DFT results

Crystal, Space group, System, Functional, Remark, Result
ZrTa2C, Cmmm, -, DFT-LDA, doubtful: it includes the strain energy of another functional's geometry, formation energy per atom -0.42 eV/atom
RuSi, Pnma, -, PET-OMat-S (machine-learned potential), -, mean atomic volume 13.6 Å³ per atom
WO2, Fm-3m, at 10 GPa, WC, -, mean density of states in a window of roughly ±0.2 eV centred on EF 1.385 states/eV per atom; mean Fermi speed 2.157 10⁵ m/s
SrCaZnAs2, Cmc2_1, -, PBEsol+D3(BJ), doubtful: it includes the strain energy of another functional's geometry, formation energy per atom -1.01 eV/atom
Sr3CaTa2O9, P-3m1, -, GGA-PBEsol, -, mean atomic volume 14.0 Å³ per atom
InGa4As2Sb3, R3m, +1.5% uniaxial strain along [0001], HSE06 hybrid DFT, -, mean atomic volume 27.9 Å³ per atom
AgTi4, I4/mmm, -, vdW-DF-cx, -, formation energy per atom -0.02 eV/atom
Ag2CdSnS4, Pm, +3% uniaxial strain along [100], PET-OMat-S (machine-learned potential), -, mean atomic volume 25.8 Å³ per atom